Calculated properties

transition-state theory on rev-vdW-DF2//r2SCAN+rVV10 run on amorphous HfO2 with 6.7 OH per nm², reaction [C6H6N]* + GaCl3 → Cl* + [C6H6N]GaCl2 at a full inhibitor layer of aniline (bound by aniline + OH* → C6H6N* + H2O; 4.2 per nm²), 1.19 nm² cell, gas at 10 Pa (remark: not checked against measurements; in the adsorbed product the ligand only bridges to the surface; one patch of a glass that a learned potential made; with estimated vibrations) finished: Arrhenius activation energy for desorption of the gaseous product at 250 °C = 0.86 eV, log10[k_des(product) (s⁻¹)] at 250 °C = 11.3